Calculated properties

reaction Al(hfac)(CH3)2* → Al(CH3)2* + hfac* on Al/Cu-terminated θ-CuAl2(101), hfac: hexafluoroacetylacetonate; RPBE//rev-vdW-DF2 (remark: no saddle, and the path may rise further; the reactant is unbound in this method, so this means little; the top lies below the separated reactants or products); energy of the proposed path's top above the adsorbed reactant: 0.51 eV